r2SCAN+rVV10 predicts that the reaction HCl(g) → HCl(surface, split or whole) on AlN(10-10), with one OH on each top Al and one H on each top N, after adsorbing 1.1 HCl per nm² (0.93 nm² cell) (remark: not checked against measurements; the starting surface has a lower form) has a mean ΔE_rxn from zero up to this coverage of -0.82 eV.

PBEsol predicts that polar orthorhombic (Pca21) Hf0.5Zr0.5O2 with Ge on 6.25% of the cation sites (ε = +1% (biaxial), (111) film, Hf15Zr15Ge2O64 SQS supercell, uniform P reversal along the tetragonal-mediated path) (remark: the same calculation in r2SCAN+rVV10 missed its lab check; the tetragonal structure is distorted; real films switch at far lower fields) has an Ec,int from the path's maximum slope, forward direction of 8.4 MV/cm and an Ec,int from the path's maximum slope, backward direction of 9.0 MV/cm.